Calculated properties

[r2SCAN] Ti3Se in Cmcm, interstitial Al (remark: with one Se atom pushed out of its site): voltage for inserting one aluminum atom = -0.59 V, relaxation volume Ω_rel of an interstitial aluminum atom = 22.9 Å^3
[r2SCAN] Ti2SiC in No. 194, point defect Al_i (remark: sensitive to the k-mesh): voltage for inserting one aluminum atom = -0.43 V
[r2SCAN] Pd5Si in No. 12, point defect Al_i: voltage for inserting one aluminum atom = 0.38 V, relaxation volume Ω_rel of an interstitial aluminum atom = 32.6 Å^3, difference in total cell magnetic moment (with minus without one interstitial Al atom) = 0.00 μB
[r2SCAN] EuMgPd in No. 62, point defect Al_i (remark: with one Pd atom pushed out of its site): voltage for inserting one aluminum atom = -0.43 V, relaxation volume Ω_rel of an interstitial aluminum atom = 31.1 Å^3
[r2SCAN] Ni3B in No. 62, point defect Al_i (remark: with one B atom pushed out of its site): voltage for inserting one aluminum atom = -0.40 V, relaxation volume Ω_rel of an interstitial aluminum atom = 16.3 Å^3
[r2SCAN] thortveitite-type Sc2Ge2O7 in C2/m, interstitial Al (remark: with one Ge atom pushed out of its site): voltage for inserting one aluminum atom = 0.02 V, relaxation volume Ω_rel of an interstitial aluminum atom = 7.5 Å^3
[r2SCAN] Ta4GaC3 in No. 194, point defect Al_i (remark: with one Ga atom pushed out of its site): voltage for inserting one aluminum atom = -0.73 V, relaxation volume Ω_rel of an interstitial aluminum atom = 11.9 Å^3
[r2SCAN] YGe64 in No. 215, point defect Al_i (remark: with one Ge atom pushed out of its site): voltage for inserting one aluminum atom = -0.51 V, relaxation volume Ω_rel of an interstitial aluminum atom = 18.6 Å^3
[r2SCAN] ilmenite-type LiNbO3 in R-3, interstitial Al (remark: with one Li atom pushed out of its site): voltage for inserting one aluminum atom = 0.22 V, relaxation volume Ω_rel of an interstitial aluminum atom = -9.5 Å^3